Simulation summary

Ti₄Al₃ (space group No. 139) (lattice fixed to that of V₄Al₃) was studied in r²SCAN, where its density of states within about 0.2 eV of the Fermi energy equals 1.069 states/eV per atom.

Within GGA-PBEsol, ZnGe (space group No. 2) (lattice fixed to that of AlGe) is found to have a density of states within about 0.2 eV of the Fermi energy of 0.501 states/eV per atom, a mean magnitude of the group velocity on the Fermi surface of 6.927 10⁵ m/s, a Drude ħω_p (rms average over x, y and z) of 6.343 eV and a bulk resistivity × MFP, directional mean of 10.39 10⁻¹⁶ Ω m².

ZrHfAlC (space group No. 164) (lattice fixed to that of ZrNbAlC) was studied in BEEF-vdW, where its density of states within about 0.2 eV of the Fermi energy equals 0.349 states/eV per atom.

Within HSE, hexagonal vanadium diboride ([0001] axis strained uniaxially by +3%) is found to have a density of states within about 0.2 eV of the Fermi energy of 0.314 states/eV per atom, a mean magnitude of the group velocity on the Fermi surface of 5.994 10⁵ m/s, an E_strain of 11.16 meV/atom and an axial stress under uniaxial loading (tensile positive) of 15.14 GPa.

BaMn₂Sn₂ (space group No. 139) (applied [100]–[001] shear of +0.75%) was studied in GGA-PBEsol, where its density of states within about 0.2 eV of the Fermi energy equals 0.393 states/eV per atom and its max. atomic spin moment ms equals 3.598 Bohr magnetons.

Ca₂PdAu (space group No. 225) (biaxially strained by -1% in the (110) plane) was studied in WC, where its density of states within about 0.2 eV of the Fermi energy equals 0.467 states/eV per atom and its mean magnitude of the group velocity on the Fermi surface equals 6.819 10⁵ m/s.

BaScZn₂Ge₂ (space group No. 164) was studied in vdW-DF3-opt2, where its density of states within about 0.2 eV of the Fermi energy equals 0.610 states/eV per atom.

Pb₄CGe₃ (space group No. 156) was studied in GGA-PBEsol, where its density of states within about 0.2 eV of the Fermi energy equals 0.349 states/eV per atom.

TiRu3RhAl3 (space group Amm2) was studied in r²SCAN, where its density of states within about 0.2 eV of the Fermi energy equals 0.442 states/eV per atom.

Sn₂Si₂Ge (space group No. 160) ([0001] axis strained uniaxially by -2.4%) was studied in OFR2, where its density of states within about 0.2 eV of the Fermi energy equals 0.036 states/eV per atom.

Within HSE, BaLi₂AlS₄ (space group No. 23) is found to have a density of states within about 0.2 eV of the Fermi energy of 0.854 states/eV per atom.

Within DFT-LDA, Ti₃Ag (space group No. 223) (biaxially strained by -3% in the (001) plane) is found to have a density of states within about 0.2 eV of the Fermi energy of 1.261 states/eV per atom, an E_strain of 27.18 meV/atom and an average in-plane stress (tensile positive) of -9.725 GPa.